Calculated properties

Within HSE06, PbCd2ZnSe4 (#8) is found to have a lattice constant a of 15.49 Å, a lattice constant b of 4.293 Å, a lattice constant c of 8.152 Å, a density of 5.786 g/cm³, a mean distance to the nearest neighbour of 2.593 Å and a β of the conventional cell of 120.6 °.